DFT results

With revTPSS, we obtain for WMnAs (P4/nmm) (remark: not the ground state) a magnetic moment of 1.08 μ_B/atom.
With DFT (PBEsol), we obtain for CsMnBr₃ (P6₃/mmc) (-1% equibiaxial strain in (0001)) (remark: not the ground state) a magnetic moment of 1.00 μ_B/atom.
Calculations on Fe5Pt4Ni (Pmmm) with DFT (PBEsol) yield a magnetic moment of 1.63 μ_B/atom.
With HSE06 hybrid DFT, we obtain for Ba₂MnS₃ (Pnma) (at the lattice parameters of Ba₂ZnS₃) a magnetic moment of 0.83 μ_B/atom.